Calculated properties

Within r2SCAN, Hf2N2O (space group #1) is found to have a formation enthalpy of -2.46 eV atom⁻¹. Within r²SCAN+U, CrLi3O4 (space group #7) is found to have an energy above the ground-state hull of 0.0 meV atom⁻¹ and a volumetric mass density of 2.73 g cm⁻³.